At the TASK level, AlGa₃PAs₃ (space group Pmm2) (-1.5% (001) biaxial strain) shows a computed E_gap of 2.00 eV.
According to mTASK, AuLi₄I₂Cl (space group P2/m) has a me* of 0.33 mₑ.
At the OFR2 level, Ni2VPO7 (space group Cm) shows a net spin moment of 0.36 μB per atom.
According to GGA-PBEsol, Cu2ZnSiSe4 (space group I-42m) has an enthalpy of formation of -0.38 eV atom⁻¹.